DFT results

inverse trirutile Cr2WO6 (space group P42/mnm), (100) surface, ending in 3 O over Cr2W, from the bulk band edges by r²SCAN+U -> CBM depth below vacuum 5.73 eV
BaZrO<sub>3</sub> (barium zirconate) (space group Imma, No. 74), (010) face, top layer BaO, then ZrO<sub>2</sub>, from the bulk band edges by r²SCAN -> CBM depth below vacuum 0.27 eV
(010)-oriented Bi<sub>2</sub>Ga<sub>2</sub>Al<sub>2</sub>O<sub>9</sub> surface (space group Pbam, No. 55), top layer Bi (out of BiGa), then 2 O, Ga (out of BiGa) and O, from the bulk band edges by r²SCAN -> CBM depth below vacuum 2.92 eV
(110)-oriented perovskite strontium tantalum oxynitride surface (space group I4/mcm, No. 140), top layer Sr<sub>2</sub>O<sub>2</sub>, then O, from the bulk band edges by r²SCAN -> CBM depth below vacuum 0.90 eV
(101)-oriented CuGaTeSe surface (space group I2<sub>1</sub>2<sub>1</sub>2<sub>1</sub>, No. 24), top layer Cu, then Se, from the bulk band edges by HSE06 -> CBM depth below vacuum 4.08 eV
K4CdCl6 (space group R-3c), (01-12) surface, ending in half a plane of K over Cl, from the bulk band edges by r²SCAN+rVV10 -> CBM depth below vacuum 0.88 eV
(110)-oriented monoclinic zirconium molybdate surface (space group C2/c, No. 15), top layer O, then half a layer of Mo, O, O, 2 O and MoO, from the bulk band edges by HSE06 -> CBM depth below vacuum 6.30 eV
KBaAsO4 (space group Pnma), (100) surface, ending in K over O, 2 O, As and BaO, from the bulk band edges by r²SCAN -> CBM depth below vacuum 1.32 eV
(100)-oriented Cu<sub>2</sub>UO<sub>2</sub>(PO<sub>4</sub>)<sub>2</sub> surface (space group C2/m, No. 12), top layer half a layer of Cu, then 2 O, from the bulk band edges by r²SCAN -> CBM depth below vacuum 7.04 eV
Na2MgSn (space group P63/mmc), (10-11) surface, ending in Na over NaMg, from the bulk band edges by HSE06 -> CBM depth below vacuum 2.59 eV
(11-20)-oriented NiSc<sub>7</sub>Cl<sub>12</sub> surface (space group R-3, No. 148), top layer Cl, then Cl and Cl, from the bulk band edges by r²SCAN -> CBM depth below vacuum 3.59 eV
(10-11)-oriented paraelectric hexagonal yttrium manganite surface, top layer half a layer of Y, then 2 O, from the bulk band edges by HSE06 -> CBM depth below vacuum 2.26 eV
(311)-oriented GaMo<sub>4</sub>Te<sub>4</sub>Se<sub>4</sub> surface (space group F-43m, No. 216), top layer TeSe, then Ga, from the bulk band edges by r²SCAN -> CBM depth below vacuum 4.85 eV
CdZnSn2As4 (space group I-4), (101) surface, ending in half a plane of As over Zn, As and Sn, from the bulk band edges by HSE06 -> CBM depth below vacuum 4.38 eV
(100) Sr₂TiMoO₆ surface (space group C2/m), terminated by 2 O, with Sr₂TiMoO₂ beneath, from the bulk band edges by HSE06 -> CBM depth below vacuum 4.21 eV
(100)-oriented Na<sub>2</sub>LiBe<sub>2</sub>F<sub>7</sub> surface (space group P-42<sub>1</sub>m, No. 113), top layer F, then BeF, from the bulk band edges by r²SCAN -> CBM depth below vacuum 0.84 eV
(110)-oriented Ga<sub>8</sub>As<sub>7</sub>P surface (space group F-43m, No. 216), top layer Ga<sub>4</sub>As<sub>3</sub>P, then Ga<sub>4</sub>As<sub>4</sub>, from the bulk band edges by r²SCAN -> CBM depth below vacuum 4.04 eV
C2H12F6N2O6P2U2 (space group P-1), (011) surface, ending in HF over H and O, from the bulk band edges by r²SCAN+rVV10 -> CBM depth below vacuum 3.64 eV
(0001)-oriented SrRu<sub>2</sub>O<sub>6</sub> surface (space group P6<sub>3</sub>/mcm, No. 193), top layer half a layer of Sr, then 3 O, from the bulk band edges by HSE06 -> CBM depth below vacuum 2.30 eV
HfTi2Ni4Sb4 (space group I-42m), (001) surface, ending in 2 Ni over Sb, from the bulk band edges by HSE06 -> CBM depth below vacuum 3.58 eV
(001)-oriented AgInAl<sub>4</sub>Te<sub>8</sub> surface (space group C2, No. 5), top layer half a layer of Te, then Al, Te, Te and InAl, from the bulk band edges by HSE06 -> CBM depth below vacuum 4.17 eV
Sc2GeO5 (space group C2/c), (10-1) surface, ending in O over ScO, from the bulk band edges by HSE06 -> CBM depth below vacuum 2.55 eV
Zn2Ni11O13 (space group Immm), (011) surface, ending in half a plane of O over Zn, O, Ni, O, Ni, O, Ni, O and Ni, from the bulk band edges by r²SCAN+U -> CBM depth below vacuum 2.34 eV
(103)-oriented La<sub>3</sub>Ta<sub>2</sub>N<sub>5</sub>Se<sub>2</sub> surface (space group I4/mmm, No. 139), top layer half a layer of La, then Se, from the bulk band edges by HSE06 -> CBM depth below vacuum 4.16 eV
(001)-oriented Cu<sub>2</sub>MgSiSeS<sub>3</sub> surface (space group Cm, No. 8), top layer half a layer of Cu, then 2 S, from the bulk band edges by r²SCAN -> CBM depth below vacuum 3.03 eV
LiSi2B (space group P42/nmc), (001) surface, ending in Li over Si, from the bulk band edges by r²SCAN -> CBM depth below vacuum 2.95 eV
(110)-oriented C<sub>6</sub>H<sub>4</sub>Cl<sub>3</sub>CsN<sub>2</sub>O<sub>3</sub> surface (space group P2<sub>1</sub>/m, No. 11), top layer half a layer of H, then 2 H, N, O, half a layer of H and OCl, from the bulk band edges by HSE06 -> CBM depth below vacuum 1.28 eV
(110)-oriented BiCrO<sub>4</sub>F surface (space group C2/m, No. 12), top layer F, then O, from the bulk band edges by r²SCAN -> CBM depth below vacuum 5.70 eV
Ba2SmOsO6 (space group Fm-3m), (111) surface, ending in half a plane of Sm over Ba, from the bulk band edges by r²SCAN (remark: The ionisation energy lies outside the usual range, so it may be wrong; 4f levels left out) -> CBM depth below vacuum 0.85 eV
(001)-oriented SbAsO<sub>4</sub> surface (space group P2<sub>1</sub>/m, No. 11), top layer Sb, then 2 O, from the bulk band edges by HSE06 -> CBM depth below vacuum 2.26 eV
(110)-oriented MgIn<sub>2</sub>SnAs<sub>4</sub> surface (space group I-42m, No. 121), top layer In<sub>2</sub>As<sub>2</sub>, then MgSnAs<sub>2</sub>, from the bulk band edges by HSE06 -> CBM depth below vacuum 4.56 eV
(101)-oriented YBi(AsO<sub>4</sub>)<sub>2</sub> surface (space group I-4m2, No. 119), top layer Bi, then 2 O, from the bulk band edges by HSE06 -> CBM depth below vacuum 1.77 eV